DFT results

formula  space group  system  functional  surface formation energy [J/m2]
Ba5Pd6  Cmmm  (010) surface  r2SCAN  0.33